baddeleyite (ZrO2), Ti-F pair (Ti_Zr–F_i), charge -1, atom: O with 3 Zr at 2.10 to 2.20 Å and 1 Ti at 2.56 Å, 2.6 Å from the defect / r2SCAN ΔSCF (remark: such values missed their lab check) / O 1s core-level shift relative to the same site in the perfect crystal -0.50 eV / O 1s core-level binding energy shift relative to the average over O sites in the perfect crystal -0.27 eV / initial-state component of the oxygen 1s XPS chemical shift, referenced to the same crystallographic site in the defect-free host -0.42 eV / screening contribution to the O 1s binding-energy shift with respect to the corresponding site in the pristine crystal -0.08 eV
amorphous InGaZnO4 capped with amorphous Al2O3, O atom (bonded to 1 Ga at 1.81 Å, 1 In at 2.06 Å and 1 Zn at 2.08 Å; 4.4 Å from the defect's centre; 4.9 Å into the amorphous InGaZnO4 from the interface) at a Ga vacancy with added 2 H (charge +1; 2.0 Å into the amorphous InGaZnO4 from the interface) in a stack / PBEsol ΔSCF on HSE06 geometries (remark: atoms' shifts narrowly missed their lab check; one small model of the interface; includes a wider rearrangement of the stack) / O 1s core-level shift with respect to the mean binding energy in the interior of a-InGaZnO4 without the defect -0.20 eV / ΔE_init(O 1s) relative to the mean binding energy inside defect-free a-InGaZnO4 -0.39 eV / final-state contribution to the O 1s core-level shift relative to the mean line inside defect-free amorphous InGaZnO4 0.19 eV
amorphous Ga-Zn oxide (Ga:Zn = 1:5), O atom (neighbours Zn at 1.87 Å (which has 4 O), Zn at 1.91 Å (4 O), Zn at 2.01 Å (4 O), Zn at 2.02 Å (4 O)), defect-free, quenched sample 6 / LAK ΔSCF on r2SCAN geometries (remark: not checked against measurements; a learned potential made the glass) / core-electron binding energy shift ΔCEBE of O 1s from the O mean in the defect-free film 0.14 eV
bare θ-TaN(0001), ending in Ta, O atom (in CH3O; bonded to C, and to 3 Ta of the surface) of reacted MeOH (split into CH3O (on Ta) and H (on Ta)), coverage 1.12 per nm² / r2SCAN ΔSCF on r2SCAN+rVV10 geometries (remark: not checked against measurements; the surface is metastable, as it has a lower form; other products may be lower) / core-level O 1s binding-energy shift (relative to O bonded to H and C in gaseous MeOH, after adding the adsorbate-free surface's work function) -1.33 eV / initial-state part of the O 1s shift (relative to O bonded to H and C in gaseous MeOH, after adding the adsorbate-free surface's work function) 3.01 eV / final-state (screening) part of the O 1s shift (relative to O bonded to H and C in gaseous MeOH, after adding the adsorbate-free surface's work function) -4.34 eV